We ran r²SCAN on 1H-AlCaSi and found that its formation energy per atom is -0.4 eV atom⁻¹.
We ran r²SCAN on K6CdTe4 (P63mc) and found that its algebraically smallest principal piezoelectric strain constant under a polar-axis field is -12.9 pC/N, its highest piezoelectric coupling k² for thickness-shear vibration is 12.1 %, its largest transverse piezoelectric stress coefficient e31,f of a film clamped in plane is 0.37 C/m2 and its max. harvester FoM e31,f²/ε is 1.8 GPa.
We ran r²SCAN on Hf6OsAl2 (P-62m) and found that its calculated density is 12.13 g cm⁻³, its E_coh per atom is 6.31 eV atom⁻¹ and its total DOS at the Fermi energy is 0.891 per eV per atom.
We ran r²SCAN+rVV10 on WPb2CaO6 (#146) and found that its V/N is 14 Å3/atom.
When Al3Ti2Li (#65) is calculated with r²SCAN (remark: the magnetic order is undecided), the maximum on-site magnetic moment is 0.35 μB, the saturation magnetic polarisation Js is 0.00 T, the magnitude of the spin polarisation of the Fermi-level density of states is 0.0 % and the ferromagnetic stabilization energy relative to the lowest competing magnetic order is -2 meV per magnetic atom.
When AlLi4H3O2 (#166) is calculated with r²SCAN+D4, the calculated density is 1.89 g cm⁻³ and the formation energy with respect to competing phases is 6 meV per atom.
When ZnLi2Se2 (#10) is calculated with r²SCAN+rVV10, the magnetization M is 0.0 μB per atom.
We ran a learned potential, on a structure that the potential relaxed and DFT didn't on AlLaS3 (#194) and found that its equilibrium volume V0 from ML force field relaxation only (no DFT relaxation) is 19.36 Å3/atom, its MLFF formation energy E_form of the MLFF-optimised structure without DFT re-optimisation is -1.715 eV atom⁻¹ and its MLP-predicted formation energy with respect to competing phases for a structure relaxed by the MLP only, without DFT is 246 meV per atom.